Simulation summary

* amorphous In68Al20Si6Sn6 oxide: r²SCAN+rVV10 (remark: a learned potential made the glass; this method failed its lab check; its conductivities tend to be low) κ<sub>AF</sub>(100 K) 0.407 W m-1 K-1, κ<sub>AF</sub>(150 K) 0.543 W m-1 K-1, κ<sub>AF</sub>(200 K) 0.639 W m-1 K-1, κ<sub>AF</sub>(250 K) 0.705 W m-1 K-1, κ<sub>AF</sub>(400 K) 0.808 W m-1 K-1, κ<sub>AF</sub>(500 K) 0.838 W m-1 K-1